Calculated properties

| Compound | Method | d(C_ads–Pt_surf), shortest [Å] | Maximum C–C bond distance in the adsorbate [Å] |
|---|---|---|---|
| CH₃CH₂CHC_ads on platinum (111) | rev-vdW-DF2 | 1.98 | 1.53 |